{"compound": "YPt₂ (100) contact on Sr₂ZnN₂ (001)", "method": "r²SCAN+rVV10 with HSE06 band edges", "remark": "this method failed a lab check: a barrier's change between two metals on one substrate", "electron barrier [eV]": 0.35, "hole barrier [eV]": 1.27}
{"compound": "Al (001) bonded to β-gallia-type Al₂O₃ (100)", "measured": "Al on Al2O3: Schottky barrier for electrons 1.49 eV (film, lower-barrier interface of thin Al-Al2O3-Al sandwich, corrected for Schottky lowering, internal photoemission)", "method": "r²SCAN+rVV10 with HSE06 band edges", "electron barrier [eV]": 3.22}
{"compound": "Ni (001) bonded to B₂O₃ (011̄1)", "method": "r²SCAN+rVV10 with HSE06 band edges", "electron barrier [eV]": 3.36}
{"compound": "interfacial Si_Ga in NiAl(001)/GaAs(001)", "system": "1.56×10¹⁴ cm⁻²", "method": "r²SCAN", "remark": "a lone dopant may differ; an idealized interface; this method failed its lab check on Si and Ge", "electron barrier [eV]": 0.07, "hole barrier [eV]": 0.89}
{"compound": "ErH₂/AlGaN₂ (0001̄) Schottky junction", "method": "r²SCAN with HSE06 band edges", "remark": "this method failed its lab check; 4f levels left out", "electron barrier [eV]": 1.00, "hole barrier [eV]": 3.18}
{"compound": "Pt(001) on Mg-ended KMgF3(001) (cubic perovskite structure)", "method": "r²SCAN+rVV10 with HSE06 band edges", "electron barrier [eV]": 5.63}
{"compound": "HfGa2 on 6H-SiC(0001)", "method": "r²SCAN with HSE06 band edges", "remark": "this method failed its lab check", "electron barrier [eV]": 0.88, "hole barrier [eV]": 2.03}
{"compound": "Zr₂Si/Si (100) Schottky junction, with interfacial Al", "method": "r²SCAN with HSE06 band edges", "remark": "this method failed its lab check", "electron barrier [eV]": 0.39, "hole barrier [eV]": 0.73}
{"compound": "ScNi₂Ga/InP (110) Schottky junction", "method": "r²SCAN with HSE06 band edges", "remark": "this method failed its lab check", "electron barrier [eV]": 0.07, "hole barrier [eV]": 1.27}
{"compound": "MoN/Ge (100) Schottky junction", "method": "r²SCAN with HSE06 band edges", "remark": "this method failed its lab check", "electron barrier [eV]": 0.71, "hole barrier [eV]": -0.06}
{"compound": "Pm-3m YPd3(110) on Cmc21 ZrGeTe4(010)", "method": "r²SCAN+rVV10 with HSE06 band edges", "remark": "this method failed a lab check: a barrier's change between two metals on one substrate", "electron barrier [eV]": 0.31, "hole barrier [eV]": 0.33}
{"compound": "TiN (001) bonded to tetragonal zirconia-type ZrO₂ (101)", "measured": "TiN on ZrO2: Schottky barrier for electrons 2 eV (film, in ZrO2/SrO/ZrO2 capacitor stack, approximate, internal photoemission)", "method": "r²SCAN+rVV10 with HSE06 band edges", "electron barrier [eV]": 1.22}
{"compound": "Pt₃In/ZnO (0001̄) Schottky junction", "method": "r²SCAN with HSE06 band edges", "remark": "this method failed its lab check", "electron barrier [eV]": 0.05, "hole barrier [eV]": 2.45}
{"compound": "Zr₂Pd/diamond (110) Schottky junction", "method": "r²SCAN with HSE06 band edges", "remark": "this method failed its lab check", "electron barrier [eV]": 4.31, "hole barrier [eV]": 0.99}
{"compound": "Cr₃C₂ (100) contact on hexagonal Si₃N₄ (101̄0)", "method": "r²SCAN+rVV10 with HSE06 band edges", "remark": "this method failed a lab check: a barrier's change between two metals on one substrate", "electron barrier [eV]": 3.33, "hole barrier [eV]": 2.46}
{"compound": "Nb3In on CdSe(0001)", "method": "r²SCAN with HSE06 band edges", "remark": "this method failed its lab check", "electron barrier [eV]": -0.43, "hole barrier [eV]": 1.85}
{"compound": "TiSi2 on InP(110)", "method": "r²SCAN with HSE06 band edges", "remark": "this method failed a lab check: a barrier's change between two contacts on one III–V crystal; this method failed a lab check: a barrier's change between two nitrides or other such compounds on Si or Ge", "electron barrier [eV]": 0.22, "hole barrier [eV]": 1.11}
{"compound": "Au (111) bonded to SrO-terminated SrTiO₃ (001)", "method": "r²SCAN+rVV10 with HSE06 band edges", "electron barrier [eV]": 2.03}
{"compound": "GdSi₂/Si (110) Schottky junction, with interfacial H", "method": "r²SCAN with HSE06 band edges", "remark": "this method failed its lab check; 4f levels left out", "electron barrier [eV]": 0.68, "hole barrier [eV]": 0.44}
{"compound": "Ni₂Si (100) contact on Y₂Ti₂O₇ (100)", "method": "r²SCAN+rVV10 with HSE06 band edges", "remark": "this method failed a lab check: a barrier's change between two metals on one substrate", "electron barrier [eV]": 1.39, "hole barrier [eV]": 3.11}
{"compound": "ZrRu on 3C-SiC(110)", "method": "r²SCAN with HSE06 band edges", "remark": "this method failed its lab check", "electron barrier [eV]": 0.36, "hole barrier [eV]": 1.87}
{"compound": "MgPd/diamond (100) Schottky junction", "method": "r²SCAN with HSE06 band edges", "remark": "this method failed its lab check", "electron barrier [eV]": 4.37, "hole barrier [eV]": 0.93}
{"compound": "VIr on Si(110)", "method": "r²SCAN with HSE06 band edges", "remark": "this method failed its lab check", "electron barrier [eV]": 0.67, "hole barrier [eV]": 0.45}
{"compound": "Ga (001) contact on La₂TiO₅ (001)", "method": "r²SCAN+rVV10 with HSE06 band edges", "remark": "this method failed a lab check: a barrier's change between two metals on one substrate", "electron barrier [eV]": 1.14, "hole barrier [eV]": 3.95}